First-principles data

HfN (Fm-3m), Zn on N's site, rich limits set by the pure elements or spontaneous vacancies, ignoring other compounds by PBEsol on r2SCAN geometries (remark: not checked against measurements) → dissolution energy of Zn from bulk Zn (Hf-rich) 3.52 eV, dissolution energy of Zn from bulk Zn (N-rich) 5.42 eV
tungsten (110) surface with an ordered (2×1) oxygen adlayer in three-fold hollows at half-monolayer coverage, full inhibitor layer of (dimethylamino)trimethylsilane (bound by SiMe3(NMe2) → SiC3H9* + C2H6N*), 1.70 nm² supercell, coverage of 1.2 molecules/nm² by r2SCAN+rVV10 (remark: sensitive to the site) → average Si-O distance in the surface bonds 1.71 angstrom, average total Bader charge of the largest chemisorbed fragment of a molecule 0.84 e, change in cell dipole moment relative to the uninhibited surface, positive with the positive end outward 1.38 e Å
gas-phase reaction ReMe(CO)5 → ReMe(CO)4 + CO by a collision-limit estimate on PBE0-D3(BJ) (remark: not checked against measurements) → log10 of the upper-bound first-order rate constant (s⁻¹) in the high-pressure limit at 200 °C 0.7, log10 of the upper-bound first-order rate constant (s⁻¹) in the high-pressure limit at 300 °C 3.9, log10 of the upper-bound first-order rate constant (s⁻¹) in the high-pressure limit at 400 °C 6.1
bare AlN(10-10), band of the antisymmetric Si-C stretch of CH3 bonded to Si (mixed with the rock of CH3 bonded to Si; one mode per cell) at the reacting site after the step SiMe3(NMe2) → SiMe3* + NMe2*, in-plane cell area of 0.9 nm² by rev-vdW-DF2 (remark: the product may have lower forms) → harmonic wavenumber 686 cm^-1
BaGe$_{12}$Pt$_{4}$ (No. 204), structure optimized with r2SCAN by LAK → Sharvin conductance per unit area through the (001) plane 0.386 ×10¹⁵ S/m², Sharvin conductance per unit area through the (110) plane 0.390 ×10¹⁵ S/m², Sharvin conductance per unit area through the (111) plane 0.391 ×10¹⁵ S/m²
a-In–Ga–Zn–O with cation ratio In:Ga:Zn = 1:3:6, O atom (neighbours Zn at 1.91 Å (which has 4 O), Zn at 1.96 Å (4 O), Zn at 1.97 Å (4 O), Zn at 2.09 Å (5 O)), defect-free quenched configuration #4 by r2SCAN ΔSCF (remark: not checked against measurements; a learned potential made the glass) → O 1s core-level shift (CLS) from the mean O binding energy in the pristine film -0.13 eV
gas-phase dissociative ionization e⁻ + InH3(NHMe2) → InH3 + HNMe2⁺ + 2 e⁻ by PBE0-D3(BJ)//ωB97X-D3(BJ) (remark: not checked against measurements) → 0 K thermochemical limit for the reaction 8.92 eV
methylated amorphous SiO2 (a model of SiOCH), with 2.8 Si-CH3 and 1.4 OH per nm², carrying the product of Ru(chd)(CO)3 → Ru(chd)(CO)2* + CO, reaction Ru(chd)(CO)2* + H2 → Ru(chd)(CO)2(H2) (which leaves the surface), 1.45 nm² cell by optB88-vdW//r2SCAN+rVV10 (remark: not checked against measurements; one patch of a glass that a learned potential made; the slab may have a lower form) → activation barrier relative to the adsorbed state 0.36 eV, energy of the transition state with respect to the separated reactants 0.23 eV, final-state energy with products adsorbed, relative to reactants at infinite separation -0.27 eV, overall reaction energy, separated reactants to separated products 0.42 eV, by-product desorption energy 0.69 eV
CH$_{3}$N(CH$_{3}$)CH$_{2}$C adsorbed on the Al/Ni-terminated NiAl(110) surface by optB88-vdW//rev-vdW-DF2 (remark: the same calculation in rev-vdW-DF2 missed its lab check) → reaction energy to form it from the gases CH$_{4}$, NH$_{3}$ and H$_{2}$ 3.67 eV
ZB AsIn, hydrogen interstitial (H$_{i}$), net charge +1 e by PBEsol (partly with r2SCAN force constants) + T-matrix (remark: not checked against measurements; the defect's scattering is probably a little low; a weak resonance can come from the cell's size; the host's gap nearly or wholly closes in this functional; rough, as an atom is too loosely held to be harmonic) → ν$_{res}$ for phonon scattering 0.96 THz
gaseous MgCp(iPr) by PBE0-D3(BJ) → total dipole moment 0.85 D, highest occupied molecular orbital eigenvalue, ε$_{HOMO}$ -5.99 eV, theoretical HOMO/LUMO gap, ΔE$_{H}$-L 5.55 eV, zero-point energy (ZPE) 461.1 kJ mol⁻¹, S°(298 K) 426 J/(mol K), harmonic frequency of the strongest IR band 802 cm^-1
gas-phase dissociative electron attachment e⁻ + Nb(O)Me2 → NbMe2⁻ + O by CCSD(T)//ωB97X-D3(BJ) (remark: not checked against measurements; some of this molecule's thresholds have a large triples correction; a ground state's spin is unsure) → 0 K thermochemical limit for the reaction 7.27 eV
monomeric trimethylaluminum on bare Co(0001), coverage 1.19 per nm², reacted: split into AlCH3 (on Co) and 2 × CH3 (on Co), 2 Al-C bonds opened by r2SCAN+rVV10 → shortest adsorbate–surface Al–Co distance 2.40 angstrom, shortest adsorbate–surface C–Co distance 2.15 angstrom
Al$_{3}$V(1 0 3) (No. 139), outer planes as cut: Al/V/Al/Al at depths of 0.0/0.6/1.1/1.7 Å, axes: 3.8 × 3.8 × 8.3 Å by optB88-vdW//rev-vdW-DF2 (remark: not checked against measurements) → WF 4.53 eV
monoclinic ZrO$_{2}$ (P21/c) alloyed with Sn at 12.5% of the metal sites, fully relaxed, single Zr$_{28}$Sn$_{4}$O$_{64}$ SQS by r2SCAN+rVV10 → average Bader charge of Sn 2.60 e, average Bader charge of Zr 2.69 e, average Bader charge of O -1.34 e
Si$_{4}$O$_{5}$N$_{2}$/Si(001), Si dangling bond (backed by three Si, a centre of the Pb family) with added Cl near the interface, at a depth of 0.9 Å in the Si from interface 1 by HISS (remark: one site in one model; shallow levels aren't counted; a lower structure may be missing) → charge state of lowest formation energy over the whole Si band gap 0.00 e
gaseous Zr(OMe)4⁺, doublet, cation of: tetramethoxozirconium by ωB97X-D3(BJ) → length of the shortest bond between central Zr and ligand O 1.889 angstrom, largest Zr–O separation between centre and ligand 2.238 angstrom, smallest O–Zr–O bond angle 103 deg, widest angle at zirconium between two Zr–O bonds 115 deg
•C≡Si3 center with H added close to the SiO$_{2}$/4H-SiC{0001} interface of model 3, 0.9 Å inside 4H-SiC from interface 2, SiO$_{2}$/4H-SiC on the (000$\bar{1}$) C face by HSE (remark: one site in one model) → net spin moment, q = 0 0.00 μ_B
β-Si$_{3}$N$_{4}$(0001) with 6.0 NH$_{2}$/nm² and 6.0 NH/nm², band of the rock of CH3 bonded to N (mixed with the antisymmetric Hf-N stretch of N bonded to two C and Hf; the 3rd highest in wavenumber of 3 such; 2 modes per cell) at the reacting site after the step N-H* + Hf(NMe2)4 → N-Hf(NMe2)3* + HNMe2, in-plane cell area of 1.5 nm² by r2SCAN+rVV10 (remark: the product may have lower forms) → relative contribution of the named vibration to the band 33 %
hydroxylated wurtzite ZnO(0001) (5.6 bridging OH/nm²), N atom (in C6H6N; bonded to H and C, and to Zn of the surface) of the adsorbed product of the step OH* + aniline → NHPh* + H2O, coverage 0.92 × 10¹⁴ cm⁻² by r2SCAN ΔSCF on r2SCAN+rVV10 geometries (remark: not checked against measurements; the slab has an unscreened polarization field; the product may have lower forms) → N 1s CLS vs. N bonded to 2 H and C in gaseous benzenamine -4.44 eV, initial-state part of the N 1s shift (relative to N bonded to 2 H and C in gaseous aniline) -2.28 eV, final-state (screening) part of the N 1s shift (relative to N bonded to 2 H and C in gaseous aniline) -2.16 eV
CaF2 (Fm-3m), interstitial W, with the pure elements as reservoirs by HSE (remark: a lower state may be missing; a hybrid suits this metal reservoir poorly; not checked against measurements) → defect formation energy ΔH$_{D}$,q (q = 0, E$_{F}$ = E$_{V}$) 11.76 eV
polar orthorhombic (Pca21) Hf0.5Zr0.5O2 with Ti on 6.25% of the cation sites, (001) film at +3% biaxial strain, one quasi-random Hf15Zr15Ti2O64 cell, single domain, axis 1 the long one and 3 along the polarization as counted from fluorite by r2SCAN+rVV10 (remark: not checked against measurements) → C$_{44}$ 79 GPa, C$_{55}$ 24 GPa, C$_{66}$ 79 GPa
the gas-phase reaction MoF6 + Si(OH)(NH2)3 → Mo(OSi(NH2)3)F5 + HF, second reactant: a molecular model of a silanol on nitride; surface modeled: silicon nitride by transition-state theory with Eckart tunneling on ωB97M-V//ωB97X-D3(BJ) (remark: not checked against measurements) → log10 k$_{HPL}$ at 100 °C (k in cm³/molecule/s) -20.7, log10 k$_{HPL}$ at 200 °C (k in cm³/molecule/s) -19.7, log10 k$_{HPL}$ at 300 °C (k in cm³/molecule/s) -18.9, log10 k$_{HPL}$ at 400 °C (k in cm³/molecule/s) -18.4
vacant O site near the interface of SiO$_{2}$ on both polar faces of GaN, a-SiO$_{2}$/GaN(000$\bar{1}$) N-face, interface 2, 4.8 Å into the a-SiO$_{2}$, site bonded to 2 Si by TASK (remark: one site in one model; a nearby site is lower; a lower state of another sort isn't counted; the same calculation in HSE06 missed its lab check) → defect transition level (+2/0) above E$_{V}$ of GaN 0.80 eV
Al(C$_{2}$H$_{5}$)$_{3}$(a) → Al(C$_{2}$H$_{5}$)$_{2}$(a) + C$_{2}$H$_{5}$(a) at the Al-terminated Al$_{3}$Ta(110) surface by harmonic transition-state theory on rev-vdW-DF2 (remark: this method missed its lab check on barriers; it probably has a faster way to split; an earlier saddle may be higher) → log10(k$_{f}$/s⁻¹) at 200 °C 12.6, log10(k$_{f}$/s⁻¹) at 300 °C 12.7, log10(k$_{f}$/s⁻¹) at 400 °C 12.8, common logarithm of the rate constant of the back reaction in s⁻¹ per site, at 300 °C and unit coverages 12.0, log10 of the reactive sticking coefficient at 300 °C 0.0
amorphous Ta$_{2}$O$_{5}$ film surface with an areal OH density of 4.7/nm², reaction Ru(tmm)(CO)3 → Ru(tmm)(CO)2* + CO (Ru(tmm)(CO)3 = tricarbonyl(trimethylenemethane)ruthenium), 10 Pa gas pressure, 1.27 nm² cell by transition-state theory on ωB97M-V//r2SCAN+rVV10 (remark: r2SCAN+rVV10 missed its lab check on sticking probabilities; one patch of a glass that a learned potential made; the slab has a lower form) → log10 of net reaction events per site per second at 150 °C, disregarding competing reactions -9.1, log10 of net reaction events per site per second at 250 °C, disregarding competing reactions -7.6, log10 of net reaction events per site per second at 350 °C, disregarding competing reactions -6.5, log10 of net reaction events per site per second at 450 °C, disregarding competing reactions -5.7
oxidative addition reaction Pt(CH$_{3}$)$_{2}$ + NH$_{3}$ → PtH(CH$_{3}$)$_{2}$(NH$_{2}$) in the gas phase by ωB97M-V//ωB97X-D3(BJ) (remark: this method missed its lab check on transition metals' reaction enthalpies; a species has a lower, rearranged form) → enthalpy of reaction at 298 K 18.3 kJ mol⁻¹, reaction Gibbs energy Δ$_{r}$G at 100 °C and 1 bar 70.7 kJ mol⁻¹, reaction Gibbs energy Δ$_{r}$G at 200 °C and 1 bar 84.7 kJ mol⁻¹, reaction Gibbs energy Δ$_{r}$G at 300 °C and 1 bar 98.4 kJ mol⁻¹, reaction Gibbs energy Δ$_{r}$G at 400 °C and 1 bar 111.9 kJ mol⁻¹
Si in place of Al at the 180° domain wall on (11-20) in wurtzite AlN, the armchair inversion boundary, charge +1, one defect per 107 Å² of wall, wall moving held flat by HSE06 on r2SCAN+rVV10 geometries (remark: not checked against measurements) → domain-wall propagation barrier in the absence of the defect, at equal wall area 2.017 eV
vitreous HfO$_{2}$, reaction Hf-O + H2 → Hf-H + H-O of one molecule with one Hf-O bond, at one 1.91 Å bond picked for a low product, with the attacked Hf bonded to 6 O, and the leaving O to 2 Hf at an angle of 140° to the bond, with the molecule beside it, before it reacts by r2SCAN+rVV10 (remark: a learned potential made the glass; other bonds change too) → d(Hf–O) between the attacked and leaving atoms 1.91 angstrom, d(Hf–H) between the attacked atom and the attacking atom from the molecule 3.66 angstrom, distance between the attacking H of the molecule and the transferred H 0.75 angstrom, O···H distance (leaving atom to transferred atom) 2.29 angstrom
Si(NHSiH$_{3}$)$_{2}$(NH$_{2}$)–NHSiH$_{3}$ in aqueous solution, unreacted, with the bond to be attacked shown as a dash by ωB97M-V/SMD//B3LYP-D4 → Wiberg bond order between the central Si and the leaving N 0.75, charge of the central Si in Knizia's intrinsic atomic orbital scheme 1.76 e, leaving N atom charge (IAO) -1.20 e, highest occupied MO energy -9.426 eV, energy of the lowest unoccupied molecular orbital (which may be diffuse) 0.859 eV
reaction Ru(chd)* → Ru* + chd* on Ru(10-11), chd: 1,3-cyclohexadiene by r2SCAN+rVV10//rev-vdW-DF2 (remark: the same calculation in rev-vdW-DF2 missed its lab check; DFT didn't follow the whole path) → E$_{a}$ from the adsorbed reactant 1.26 eV
a-In–Ga–Zn–O with cation ratio In:Ga:Zn = 3:2:1, In atom (neighbours O at 2.10, 2.12, 2.12, 2.17 and 2.19 Å; nearest metal Ga at 3.00 Å; 3.94 Å from the defect) at an O vacancy (charge +1; the missing O was bonded to 1 In, 1 Ga and 2 Zn; nearest metals Ga at 1.9 Å, Zn at 2.2 Å, Zn at 2.2 Å, In at 2.4 Å and In at 3.5 Å) by HSE06 on r2SCAN geometries (remark: a learned potential made the glass; it may ionize in a larger cell; this form is never the stable one in HSE06) → s-projected atomic spin population (PAW sphere) 0.004 electrons, p component of the local spin magnetization in the PAW sphere 0.002 electrons, spin-up minus spin-down d occupation in the atom's PAW sphere 0.001 electrons